## Au2GeSe2Te [No. 44]
DFT-PBEsol results
volume per atom: 26.4 Å3/atom

## KTaF6 [Fm-3m]
DFT (r2SCAN) results
remark: without LO-TO splitting
top zone-centre optical mode: 696 cm^-1

## W3Mo5 [No. 99], at the lattice parameters of Ta3Mo5
DFT (r2SCAN) results
ρab (phonon-limited, 300 K): 7.389 μΩ-cm
phonon contribution to the c-axis resistivity at room temperature: 9.284 μΩ-cm
electron-phonon coupling constant λ: 0.374
electronic mean free path at room temperature: 11.89 nm

## K5AuO2Te [P4/mmm]
TASK results
remark: doubtful
direction-averaged hole mass mh (harmonic mean): 2.797 m_0

## D022 niobium trialuminide [No. 139]
DFT-PBEsol results
lowest zone-center optical phonon frequency (negative if imaginary): 173.8 cm^-1

## CsRb2KH4 [No. 123], under biaxial strain of -4.5% in the (001) plane
hybrid DFT (HSE06) results
lowest zone-center optical phonon frequency (negative if imaginary): 34.70 cm^-1

## Li4AgCl5 [No. 166]
DFT-PBEsol results
volume per atom: 17.1 Å3/atom

## Cd5BeS4Se2 [No. 25]
DFT-PBEsol results
me*: 0.12 m_0

## Mg3Cd3SeTe5 [P3m1]
vdW-DF2 results
E_f: -0.78 eV per atom

## BaPbSSe [No. 160]
mTASK results
theoretical lowest direct bandgap: 3.218 eV

## Na4Au2PSb [Amm2]
PET-OMat-S (machine-learned potential) results
E_f: -0.47 eV per atom

## Hf4RhIn [No. 123]
vdW-DF3-opt2 results
density of electronic states g(E) within roughly 0.2 eV on either side of the Fermi level: 0.690 states/eV per atom